Computed values

Compound, Space group, Functional, C44 [GPa], Voigt-Reuss-Hill Poisson ratio ν_VRH
Cu2AgMg3, #123, PET-OMAD-S (machine-learned potential), 59.50, 0.299